Calculated properties

compound & symmetry & case & functional & electron work function [eV] \\
\hline
tetragonal Ir$_{2}$PdGa$_{3}$ & No. 123 & (110) surface, 4.1-Å-thick slab & r²SCAN+D3(BJ)+SOC & 4.95 \\
tetragonal Ca$_{3}$Mg$_{2}$Ag & No. 123 & (110) surface, 7.9-Å-thick slab & PBEsol & 2.98 \\
orthorhombic Mg$_{8}$PdAu$_{2}$ & No. 71 & (001) surface, 12.5-Å-thick slab & HSE06 & 3.85 \\
orthorhombic Cs$_{2}$PdAuO$_{4}$ & No. 38 & (010) surface, 5.2-Å-thick slab & r²SCAN+D3(BJ) & 3.02 \\